Calculated properties

* TaLaBa$_{2}$O$_{6}$ (space group Pmm2): LAK (remark: doubtful: it includes the strain energy of another functional's geometry) heat of formation -3.33 eV atom⁻¹
* WHfO$_{5}$ (space group Pmn2$_{1}$), uniaxial ε_[001] = -1.5%, ε$_{⊥}$ = 0: PBE average electron effective mass 0.80 m0
* Li$_{6}$O$_{2}$ClBr (space group P4/mmm): MACE-MPA-0 (machine-learned potential) (remark: without LO-TO splitting) highest optical phonon frequency at Γ 533 1/cm
* Al$_{2}$Mg (space group Fd-3m), ε$_{biax}$ = -0.75% in the (001) plane: SCAN calculated energy gap 0.00 eV
* ScAuSeTe (space group P3m1), 2 GPa: PBEsol calculated energy gap 0.00 eV
* sodium oxide (space group Pnma), +1% strain applied along the [100] axis: LDA (remark: doubtful) hole effective mass m$_{h}$* harmonically averaged over directions 0.974 m0
* MoHfAg$_{2}$O$_{6}$ (space group R-3): PBE hole effective mass m$_{h}$* harmonically averaged over directions 2.056 m0
* AgLiF$_{2}$ (space group Pmn2$_{1}$): PBEsol hole effective mass m$_{h}$* harmonically averaged over directions 2.434 m0
* strontium aluminum niobate (space group I4/m): revTPSS heat of formation -2.99 eV atom⁻¹
* stannite ZnAg$_{2}$SiS$_{4}$: r2SCAN heat of formation -0.59 eV atom⁻¹
* MoWO$_{4}$ (space group P2/c), using the WTiO$_{4}$ cell parameters: PBE mean NN distance 1.981 Å, average of the 6 shortest interatomic distances from the Mo site 2.026 Å
* Mn$_{2}$CaP$_{2}$ (space group P-3m1): PBEsol average volume per atom 16.1 Å³/atom
* PtPdGeSi (space group P21/m), -1% biaxial strain in the (100) plane: TPSS average volume per atom 15.5 Å³/atom
* MoSnS$_{4}$, isolated sheet, -1% in-plane biaxial strain: PBE vacuum work function 5.91 eV
* AgHgPd$_{2}$ (space group C2/m), ε$_{biax}$ = +1% in the (010) plane: PBE N(E$_{F}$) 0.485 states/eV per atom, strain energy per atom 1.866 meV per atom, direction-averaged in-plane stress σ$_{ip}$ (positive for tension) 1.710 GPa
* GaInSe$_{2}$ (space group P6$_{3}$mc): PBE+D3(BJ) B$_{0}$ 28 GPa
* Sn$_{2}$Cd$_{2}$S$_{2}$TeSe (space group Pmm2), using the Pb$_{2}$Sn$_{2}$S$_{2}$TeSe cell parameters: PBE (remark: doubtful) DOS near E$_{F}$ (about ±0.4 eV) 0.237 states/eV per atom
* CrMoO$_{4}$ (space group Cmm2), uniaxial ε_[100] = +2%, ε$_{⊥}$ = 0: PBE DOS near E$_{F}$ (about ±0.4 eV) 0.283 states/eV per atom, maximum site-projected spin moment 2.550 μB, strain energy per atom 6.627 meV per atom, tension-positive uniaxial stress 10.33 GPa
* Cu$_{10}$YK (space group P6/mmm): PET-OMAD-S (machine-learned potential) C$_{44}$ 45.21 GPa
* Ga$_{3}$In$_{5}$P$_{8}$ (space group C2): PBEsol mass per unit volume 4.772 g/cc, mean NN distance 2.431 Å, cell length a 11.84 Å, unit cell dimension b 6.649 Å, c-axis lattice parameter 9.373 Å, lattice parameter β (conventional cell) 103.5 °
* tungsten mononitride (space group P6$_{3}$mc), 8 GPa: PBE calculated energy gap 0.00 eV
* SnSi$_{3}$ (space group P2$_{1}$/m): CHGNet 0.3.0 (machine-learned potential) (remark: without LO-TO splitting) highest optical phonon frequency at Γ 388 1/cm
* SnGeS2 (space group Pmc21): GW (G0W0 from PBE) calculated energy gap 1.18 eV
* NbWSSe3 (space group P3m1): r²SCAN+rVV10 DOS near E$_{F}$ (about ±0.2 eV) 0.429 states/eV per atom